Simulation summary

We ran RPA@r2SCAN on Mo4Co3Ir (space group Pmm2) and found that its mixing energy relative to MoIr and MoCo in the Pmma structure is 11.55 meV atom⁻¹.